| formula | symmetry | case | method | isotropic ¹¹B hyperfine coupling constant [MHz] | dipolar hyperfine coupling T of ¹¹B (A∥ = a_iso + 2T) [MHz] | ¹¹B quadrupolar coupling constant C_Q [MHz] | integrated spin magnetization in the atom's Voronoi volume [electrons] |
|---|---|---|---|---|---|---|---|
| h-BN | P63/mmc | C on N's site next to C on N's site, at the measured lattice, charge -1, spin 1/2, about C2v symmetry, nucleus: B with 3 N at 1.43 to 1.46 Å, 2.91 Å from the atom with the most spin, mean of 2 alike | DD-PBE0 on HSE06 geometries | -1.49 | 0.41 | 3.70 | -0.002 |